At the HSE06 ΔSCF on r²SCAN geometries level, H_i in hexagonal La2O3 (space group P-3m1) (charge -1, atom: O with 4 La at 2.36 to 2.48 Å, 4.6 Å from the defect) (remark: such values missed their lab check) shows an O 1s BE shift referenced to the same crystallographic site in the pristine host of -0.15 eV and a ΔEB(O 1s) relative to the perfect-crystal O site average of -0.02 eV.

According to r2SCAN, an O atom (bonded to 3 In and 1 Ga; 3.12 Å from the defect) at an O vacancy holding one H (charge -1; as H on metal; the missing O was bonded to 2 In and 1 Ga; nearest metals Ga at 2.0 Å, In at 2.7 Å, In at 3.0 Å, In at 3.1 Å and In at 3.4 Å) in amorphous multicomponent oxide with In, Ga and Zn cations in a mole ratio of 10:1:1 (remark: not checked against measurements; a learned potential made the glass; it may ionize in a larger cell; metals trap two of the electrons, and in HSE06 such forms are almost never as stable as charge +1; includes a lasting rearrangement of the glass; without the cell's charged background, about 0.2 eV higher per unit of positive charge; with the core hole its sign may differ) has an initial-state O 1s core-level binding energy shift relative to the O average in the defect-free film of 0.42 eV and a defect-induced initial-state shift in the O 1s binding energy of the same atom of 0.20 eV.

At the transition-state theory on r²SCAN+rVV10 level, the reaction O-H* + Ru(EtCp)2 → O-Ru(EtCp)* + EtCpH (Ru(EtCp)2 = bis(ethylcyclopentadienyl)ruthenium) at a full inhibitor layer of butanoic acid (bound by nPrCOOH + OH* → C4H7O2* + H2O; 3.4 per nm²), less one molecule per cell, on amorphous SiO2 with 4.1 OH per nm² (1.45 nm² cell, gas at 10 Pa) (remark: not checked against measurements; an unconfirmed saddle; one patch of a glass that a learned potential made; the separated products may be too high; the slab has a lower form; with estimated vibrations) shows a lg(r_net / s⁻¹) per site, competing pathways excluded, T = 150 °C of -18.6, a lg(r_net / s⁻¹) per site, competing pathways excluded, T = 250 °C of -15.5 and a lg(r_net / s⁻¹) per site, competing pathways excluded, T = 350 °C of -13.5.

According to ωB97M-V//ωB97X-D3(BJ), gaseous SiMe2(CH2tBu) (name: dimethyl(neopentyl)silicon) (remark: not checked against measurements) has an adiabatic ionization potential of 5.75 eV.

At the B2GP-PLYP-D3(BJ)//ωB97X-D3(BJ) level, the gas-phase dissociative electron attachment e⁻ + AlCpCl2 → AlCpCl⁻ (rearranged) + Cl (remark: not checked against measurements) shows a thermochemical threshold at 0 K of 2.95 eV.

At the PBEsol ΔSCF on r²SCAN+rVV10 geometries level, a Si atom (in C5H16NSi2; bonded to N and 3 C) of reacted SiMe3(NHSiMe3) (split into C5H16NSi2 (on W) and CH3 (on W)) on pristine tungsten (110) substrate (coverage 0.88 × 10¹⁴ cm⁻²) (remark: not checked against measurements; other products may be lower) shows a core-level Si 2p3/2 binding-energy shift (relative to Si bonded to N and 3 C in gaseous SiMe3(NHSiMe3), after adding the adsorbate-free surface's work function) of 0.00 eV.

At the r2SCAN level, Cl solute at the CSL-matched Rh(111)‖Ti(0001) interface (substituting on the most open Rh site, one solute atom per 1.00 nm², matched at 16:13 surface cells, rotated by 13.9°, Ti strained by 1.6% and 1.6%) (remark: not checked against measurements; an idealized interface, with no sites tried inside the Ti; a lower, rearranged form isn't counted) shows an energy of the segregated solute minus that of the solute on a substitutional site in bulk Rh of -0.81 eV.

According to HSE06, the H_i–Zn_Si center in Si-I (charge 0, spin 1/2, about C1 symmetry, nucleus: Si with 3 Si at 2.32 to 2.35 Å and 1 Zn at 2.39 Å, with the most spin) (remark: probably depends on the cell's size; the isotropic part lacks core polarization) has a ²⁹Si isotropic hyperfine coupling constant of -49.9 MHz and a silicon-29 dipolar hyperfine coupling constant (A∥ − A_iso)/2 of -25.5 MHz.

According to PBEsol + Boltzmann transport with a constant relaxation time, CuMg4La (space group P-62m) (r2SCAN-relaxed structure) (remark: the same calculation in r2SCAN missed its lab check on Hall coefficients for a constant mean free path; so anisotropic that a polycrystal's value can lie far from the mean) has an ordinary RH at 295 K (H ∥ a, low-field limit, negative if electron-like) of 2.20 ×10⁻¹⁰ m³/C, an ordinary weak-field Hall coefficient at 295 K with the field along the c axis (negative for electron-like carriers) of 12.0 ×10⁻¹⁰ m³/C and an ordinary RH at 295 K (low-field limit, directional average, negative if electron-like) of 5.46 ×10⁻¹⁰ m³/C.

At the r²SCAN+rVV10 level, MoCl5 adsorbed on a full inhibitor layer of 1,2,4-triazole (bound by triazole + OH* → C2H2N3* + H2O; 2.7 per nm²) on non-crystalline Al2O3 with 7.2 surface OH groups per square nanometer (supercell area of 1.11 nm²) (remark: not checked against measurements; one patch of a glass that a learned potential made; the slab has a lower form) shows a molecular adsorption energy, E(surface + molecule) − E(surface) − E(molecule) of -1.70 eV.

At the r²SCAN+rVV10 level, the reaction Cl* + H* → HCl(g) (recombinative desorption) at neighbouring atoms of two dimers in one row (Si-Cl and Si-H) on H-terminated Si(001)-(2×1) apart from the reaction site, with one As atom in the nearest equivalent top-layer site not bonded to the reaction site (no hydrogen adsorbed on arsenic, 2.36 nm^2 supercell) shows a d(Cl–H) at the TS (bond formed) of 1.35 Å, a R(Si-H) in the transition-state geometry, bond broken of 2.20 Å, a R(Si-Cl) in the transition-state geometry, bond broken of 3.33 Å and a lower bound on ν_imag at the transition state of 137 cm^-1.

At the transition-state theory on r²SCAN+rVV10 level, the reaction O-H* + Mo(NMe2)4 → O-Mo(NMe2)3* + HNMe2 (with further changes of bonds; Mo(NMe2)4 = tetrakis(dimethylamido)molybdenum) on amorphous Ta2O5 with 4.7 OH per nm² (1.27 nm² cell, gas at 10 Pa) (remark: this method missed its lab check on sticking probabilities; a spin crossing wasn't calculated; one patch of a glass that a learned potential made; other bonds change too; the path was followed in a higher electronic state; the slab has a lower form; with estimated vibrations) shows a lg(r_net / s⁻¹) per site, competing pathways excluded, T = 150 °C of 4.2, a lg(r_net / s⁻¹) per site, competing pathways excluded, T = 250 °C of 4.0, a lg(r_net / s⁻¹) per site, competing pathways excluded, T = 350 °C of 3.5 and a lg(r_net / s⁻¹) per site, competing pathways excluded, T = 450 °C of 2.9.